Calculated properties

Crystal; Space group; Case; Theory; Ionization energy [eV]
AlAs3In2 (110); Cmc21; slab thickness = 8.2 Å; r2SCAN meta-GGA; 5.5
AgAlO2; P63/mmc; (10-10) surface, 5.0 Å film; HISS; 6.2
CuF6LiNa (11-20); P312; slab thickness = 5.0 Å; HSE06 hybrid DFT; 10.4
AlBCu2S4 (100); I-4; slab thickness = 10.1 Å; MS1; 5.6
Cl2LiRb (100); P4/nmm; slab thickness = 11.8 Å; r2SCAN meta-GGA; 6.7
O3SrV (010); P21/m; slab thickness = 7.9 Å; HSE06 hybrid DFT; 4.6
AuCs2H5 (100); I4mm; slab thickness = 9.3 Å; WC; 3.1
CdMgS2 (11-20); R3m; slab thickness = 8.1 Å; r2SCAN+D3(BJ)-ATM; 6.4